amorphous InGaZnO4 (cooled at 3 K/ps), Zn atom (neighbours O at 2.01, 2.02, 2.36 and 2.50 Å; H at 1.53 Å; nearest metal Ga at 2.80 Å; 1.53 Å from the defect) at an O vacancy holding two H (charge 0; as two H on metals; the missing O was bonded to 2 In and 1 Ga; nearest metals Ga at 1.9 Å, In at 2.0 Å, In at 2.5 Å, Zn at 3.1 Å and Ga at 3.4 Å) by HSE06 on r2SCAN geometries (remark: such values missed their lab check; a learned potential made the glass) => C_Q (e²qQ/h) of ⁶⁷Zn -42.3 MHz, quadrupolar asymmetry parameter ηQ 0.49